Calculated properties

DFT-HSE06 predicts that Sc3Hf2ZrP6 in C2/m has a density of states within about 0.4 eV of the Fermi energy of 0.295 states/eV per atom and a ScHfP2–ScZrP2 mixing energy (R-3m endmembers as reference) of -0.50 meV per atom.